Computed values

At the DFT (r2SCAN) level, polar orthorhombic (Pca21) HfO2 with La on 12.5% of the cation sites, Ti on 6.25% of the cation sites and compensating vacancies on 3.12% of the O sites (stress-free, one quasi-random Hf26La4Ti2O62 cell, single domain, axis 1 the long one and 3 along the polarization as counted from fluorite) (remark: not checked against measurements; the polar phase is strongly distorted; uncertain, as one strain is very soft; functionals disagree widely) shows a piezoelectric constant d33 of -2.6 pm/V.